Computed values

crystal, symmetry, method, result
TiMoP2, P-6m2, r2SCAN, −ε′/ε″ (633 nm) 0.00; R at 633 nm 54 %; visible light transmission (VLT) at 10 nm film thickness 17 %; reflectance contrast between polarisations at 633 nm 1 points; ⟨ε2^inter⟩ (λ = 800–2500 nm) 26.6; ⟨σ_abs⟩/V over the 700–1350 nm band for a small sphere in H₂O 3.3 μm² per μm³
Bi2Ti2S5, P-6m2, r²SCAN+D4, −ε′/ε″ (633 nm) 0.00; R at 633 nm 47 %; fraction of incident solar radiation absorbed by a flat surface 50 %; visible light transmission (VLT) at 10 nm film thickness 23 %
CuTeS, "P213, No. 198", r2SCAN, −ε′/ε″ (633 nm) 0.00; R at 633 nm 38 %
LiFeP, P4/nmm, r²SCAN+rVV10, −ε′/ε″ (633 nm) 0.00; R at 633 nm 44 %
β-Ag2Te, "P21/c, No. 14", r2SCAN, −ε′/ε″ (633 nm) 0.00; R at 633 nm 42 %; visible light transmission (VLT) at 10 nm film thickness 29 %; reflectance contrast between polarisations at 633 nm 3 points; ⟨ε2^inter⟩ (λ = 800–2500 nm) 4.5; ⟨σ_abs⟩/V over the 700–1350 nm band for a small sphere in H₂O 1.8 μm² per μm³
KCuZrTe3, "Cmcm, No. 63", r²SCAN+rVV10, −ε′/ε″ (633 nm) 0.00; R at 633 nm 40 %; visible light transmission (VLT) at 10 nm film thickness 40 %; reflectance contrast between polarisations at 633 nm 20 points
NbSb2, "C2/m, No. 12", r2SCAN, −ε′/ε″ (633 nm) 0.00; R at 633 nm 49 %; visible light transmission (VLT) at 10 nm film thickness 20 %
PdTe5Se3, P3m1, r²SCAN+rVV10, −ε′/ε″ (633 nm) 0.28; R at 633 nm 69 %; visible light transmission (VLT) at 10 nm film thickness 12 %; reflectance contrast between polarisations at 633 nm 0 points; ⟨ε2^inter⟩ (λ = 800–2500 nm) 52.8; ⟨σ_abs⟩/V over the 700–1350 nm band for a small sphere in H₂O 2.5 μm² per μm³
MgRh6P4, "P-6m2, No. 187", r2SCAN, −ε′/ε″ (633 nm) 0.00; R at 633 nm 49 %; visible light transmission (VLT) at 10 nm film thickness 26 %; reflectance contrast between polarisations at 633 nm 3 points; ⟨ε2^inter⟩ (λ = 800–2500 nm) 28.3; ⟨σ_abs⟩/V over the 700–1350 nm band for a small sphere in H₂O 5.8 μm² per μm³
NbAs2, "C2/m, No. 12", r2SCAN, −ε′/ε″ (633 nm) 0.00; R at 633 nm 49 %; visible light transmission (VLT) at 10 nm film thickness 20 %; reflectance contrast between polarisations at 633 nm 3 points; ⟨ε2^inter⟩ (λ = 800–2500 nm) 15.4; ⟨σ_abs⟩/V over the 700–1350 nm band for a small sphere in H₂O 2.7 μm² per μm³
CuPtAsS2, "Cmc21, No. 36", r²SCAN+rVV10, −ε′/ε″ (633 nm) 0.00; R at 633 nm 44 %